Simulation summary

Q: What does r2SCAN+rVV10 give for a hydrogen ion (proton) bound to O at the 180° ferroelectric domain wall on (100) in polar orthorhombic (Pca2₁) Hf₀.₅Zr₀.₅O₂ (charge state +1, 3-fold O site, defect position (0.25, 0.75, 0.25) in the cell of the nonpolar parent phase, alternating cation layers along c, tetragonal pattern and polar-layer registry preserved, 1 defect/51 Å² of wall)?
A: The d_min(H) at the lowest-energy domain-wall site is 0.97 Å, the q_Bader(H) at the most stable domain-wall site is 0.57 e, the minimum H bond length in the lower-energy domain is 0.97 Å and the net atomic charge of H from Bader analysis, preferred domain is 0.57 e.

Q: What does r2SCAN+rVV10 give for a proton bound to O at the 180° domain wall on (010) in polar orthorhombic (Pca21) HfO2 (with the tetragonal pattern reversed and the polar layers in register, which is locally Pbca, charge +1, defect at (0.25, 0.75, 0.25) of the non-polar parent's cell, 3-fold O site, one defect per 53 Å² of wall)?
A: The d_min(H) at the lowest-energy domain-wall site is 0.97 Å, the q_Bader(H) at the most stable domain-wall site is 0.57 e, the minimum H bond length in the lower-energy domain is 0.97 Å and the net atomic charge of H from Bader analysis, preferred domain is 0.57 e.